First-principles data

Al2Sc2BaO7 (space group P63/m), at 4.5 GPa by r2SCAN meta-GGA → atomic volume 13 A^3/atom
GaAl3Ru4Fe4Nb4 (space group P-43m) by MS-PBEl (remark: doubtful: it includes the strain energy of another functional's geometry) → ΔHf -0.5 eV/atom
Zr3TiO8 (space group P-43m) by HSE06 hybrid DFT (remark: doubtful) → harmonic mean of the directional hole effective masses 2.302 m0
Bi3SbSeTe5 (space group Pm), +1% biaxial strain in the (001) plane by r2SCAN+D3(BJ) → atomic volume 34 A^3/atom
Co5Ti (space group F-43m), +2.25% biaxial strain in the (001) plane, other dimensions held by r2SCAN meta-GGA (remark: doubtful) → DOS within ~0.2 eV of EF 1.103 states/eV per atom, spin polarization P close to the Fermi level -54.32 %, maximum atom-resolved spin moment 1.954 μB, element-resolved orbital moment for the most magnetic element 0.076 μB, E(ε) − E(0) 13.44 meV/atom, mean biaxial stress (tension positive) 7.521 GPa
Ta3ZrC4 (space group C2/m), -1.6% uniaxial strain along [100] by r2SCAN meta-GGA → atomic volume 11 A^3/atom
Fe5Ti (space group F-43m) by DFT (PBEsol) → wavenumber of the lowest-lying optical phonon at the Brillouin zone centre (negative if imaginary) 165.2 cm^-1
ZrAl2BaO6 (space group P21/c), +2.4% biaxial strain in the (001) plane by r2SCAN meta-GGA → atomic volume 14 A^3/atom